DFT results

monoclinic intermetallic YMg2Ga4 [C2/c] | DFT (r2SCAN) | CIE L* 80 | a* coordinate in CIELAB color space 1 | CIELAB b* -2 | chroma (C*_ab) 2
C10H12AgN3O6 [P-1] | r2SCAN+rVV10 | enthalpy of formation -0.30 eV atom⁻¹
monoclinic KMnH2BP2O9 [P2_1/c] | r2SCAN+U shifted to the HSE06 gap | RI at 589 nm (34° from the c axis) 1.56 | refractive index n_b at 589 nm 1.58 | refractive index at 589 nm for light polarized at 15° to a 1.60
SrRhGeSi2 [I4mm] | DFT (r2SCAN) | elastic shear modulus 43.7 GPa | Young's modulus 114 GPa | Poisson coefficient 0.31 | density 5.66 g/cm^3 | inverse volume compressibility 98.6 GPa | A^U 0.16